compound	case	method	orbital energy of the HOMO [eV]	orbital energy of the possibly diffuse LUMO [eV]	solvation energy ΔE_solv in implicit solvent [kJ/mol]	μ about the COM [D]
[MoO(O₂)₃]²⁻ in aqueous solution	roughly pentagonal bipyramidal, singlet, ligand bound by 6 O; ligand, in any protonation state: peroxide	ωB97M-V/SMD//B3LYP-D4 with no outer waters	-8.793	0.494	-867.1	2.60